Calculated properties

| crystal | case | method | remark | Arrhenius activation energy of the reaction from the adsorbed state (250 °C) [eV] | log10 of the rate constant of the reaction from the adsorbed state in s⁻¹ (250 °C) | log10 of the reverse rate constant in s⁻¹ (250 °C) | Arrhenius activation energy of desorption of the gaseous product (250 °C) [eV] | log10 of the rate constant of desorption of the gaseous product in s⁻¹ (250 °C) | log10 of the forward rate per site in s⁻¹, ignoring the reverse reaction (250 °C) |
|---|---|---|---|---|---|---|---|---|---|
| OH-terminated amorphous SiO2 (4.1 OH nm⁻²) | reaction O-H* + Ru(EtCp)2 → O-Ru(EtCp)* + EtCpH (Ru(EtCp)2 = bis(ethylcyclopentadienyl)ruthenium) at a full inhibitor layer of tris(dimethylamino)(methyl)silane (bound by SiMe(NMe2)3 + H* → SiC5H15N2* + C2H7N; 1.4 per nm²), less one molecule per cell,, 1.45 nm² cell, gas at 10 Pa | transition-state theory on HSE06-D3(BJ)//r2SCAN+rVV10 | not checked against measurements; one patch of a glass that a learned potential made; the slab has a lower form; with estimated vibrations | 2.18 | -8.2 | 2.2 | 1.76 | -0.9 | -11.4 |